Formula, System, Theory, Formation energy [eV]
half-Heusler RuHfSb, "neutral antimony-on-ruthenium antisite defect, 24-atom supercell, elemental reference states", SOGGA, 0.8